{"formula": "w-AlN", "case": "Ga on the Al site next to interstitial N, charge +2, spin 1/2, about C1 symmetry, nucleus: N with 4 Al at 1.83 to 1.90 Å, 3.7 Å from the atom with the most spin", "xc": "DD-PBE0 on HSE06 geometries", "a_iso(¹⁴N) [MHz]": 4.57, "¹⁴N anisotropic hyperfine constant b (A∥ = a + 2b) [MHz]": 1.53, "¹⁴N nuclear quadrupole coupling constant [MHz]": -0.35, "Voronoi spin population of the atom [electrons]": 0.027}
{"formula": "hexagonal BN", "case": "Be on the B site next to a B vacancy defect, at the measured lattice, charge -1, spin 1/2, about C1 symmetry, nucleus: N with 1 B at 1.44 Å, 1 N at 1.59 Å and 1 Be at 1.75 Å, 2.66 Å from the atom with the most spin", "xc": "PBEsol on HSE06 geometries", "a_iso(¹⁴N) [MHz]": 16.8, "¹⁴N anisotropic hyperfine constant b (A∥ = a + 2b) [MHz]": 3.10, "¹⁴N nuclear quadrupole coupling constant [MHz]": 6.49, "Voronoi spin population of the atom [electrons]": 0.059}
{"formula": "wurtzite GaN", "sg": "P63mc", "case": "Sc on Ga's site next to a vacancy of Ga, charge -2, spin 1/2, about C1 symmetry, nucleus: N with 3 Ga at 1.92 to 1.93 Å, with the most spin", "xc": "HSE06 hybrid DFT", "a_iso(¹⁴N) [MHz]": 38.1, "¹⁴N anisotropic hyperfine constant b (A∥ = a + 2b) [MHz]": 38.9, "¹⁴N nuclear quadrupole coupling constant [MHz]": 4.15, "asymmetry parameter η": 0.03, "Voronoi spin population of the atom [electrons]": 0.854, "s-orbital spin population in the atom's PAW sphere [electrons]": 0.024}